With PBEsol, we obtain for the Ba2CrFO3(100) surface (space group P4/nmm) (5.9 Å thick film) a largest spin moment on one atom of 2.354 μB. With SOGGA, we obtain for a two-dimensional crystal of copper sulfate (CuSO4) a largest spin moment on one atom of 0.581 μB. Calculations on SrLa2RuO6 (space group R-3) with r2SCAN yield a largest spin moment on one atom of 1.347 μB. With HSE06, we obtain for the (110) surface plane of calcium iridate (CaIrO3) (space group Cmcm) (6.0 Å thick film) (remark: doubtful) a largest spin moment on one atom of 0.503 μB. With B1WC, we obtain for Vac_Ge (q = 0) (site 1 of 2) in Ge2O8ScTa (space group I-4m2) (simulation box of 24 atoms) (remark: doubtful: differences from other cells or methods may come from unequal k-meshes, smearings or other settings) a largest spin moment on one atom of 0.716 μB. Calculations on the Cl6Cr2In(10-11) surface (space group P-31m) (12.7 Å thick film) with HISS yield a largest spin moment on one atom of 3.583 μB. With HSE06, we obtain for a (001) film of CeSbTe (about 9 Å thick, with S for the outermost Te) a largest spin moment on one atom of 0.999 μB. With r2SCAN, we obtain for ilmenite nickel titanate (space group R-3) a largest spin moment on one atom of 1.643 μB. Measurements on it find an ordered moment of 2.2 μB (trigonal, for Ni, 4.2 K). Calculations on the BiGdO4(001) surface (space group P21/c) (3.9 Å thick film) with PBEsol yield a largest spin moment on one atom of 6.819 μB. Calculations on Sc_Sr (q = 0) in O6RuScSr2 (space group C2/m) (simulation box of 30 atoms) with r2SCAN (remark: not the ground state) yield a largest spin moment on one atom of 1.589 μB. With HSE06, we obtain for BaFeNbO6Pb (space group F-43m) a largest spin moment on one atom of 4.234 μB and an energy of mixing from Ba2FeNbO6 and Pb2FeNbO6 in the Fm-3m structure of 0.559 meV/atom. Calculations on Br6HfV (space group P-31m) with PBEsol+SOC yield a largest spin moment on one atom of 2.464 μB and a largest orbital moment on one atom, in size of 0.014 μB.